| formula | symmetry | system | theory | remark | formation energy [eV/atom] |
|---|---|---|---|---|---|
| CoPtSi4 | R-3m | - | rev-vdW-DF2 | doubtful: it includes the strain energy of another functional's geometry | -0.44 |
| NiPtGeSi | P21/m | - | r2SCAN | - | -0.49 |
| SnHfSr2O6 | I4/m | - | PBE | doubtful: it includes the strain energy of another functional's geometry | -2.76 |
| AuZr2 | I4/mmm | - | PBE | doubtful: it includes the strain energy of another functional's geometry | -0.40 |
| Mg2BaN2 | P2/m | - | PET-OMAD-S (machine-learned potential) | - | -0.40 |
| DyVO4 | I41/amd | - | PBEsol | - | -3.03 |
| Pt4GeSi3 | Pm | - | LAK | doubtful: it includes the strain energy of another functional's geometry | -0.53 |
| 6H-cadmium(II) iodide | P-3m1 | 2D sheet, 1L | PBEsol | doubtful: it includes the strain energy of another functional's geometry | -0.75 |
| PbAs2Se2Te2 | R-3m | 2D sheet, 1L | rVV10 | - | -0.13 |
| Nb3TaN4 | C2 | - | PBE | - | -1.11 |
| Al3In3Ga2P2As6 | Pm | - | r2SCAN | doubtful: it includes the strain energy of another functional's geometry | -0.49 |
| Ca2GeO4 | P21/c | - | PW91 | doubtful: it includes the strain energy of another functional's geometry | -2.63 |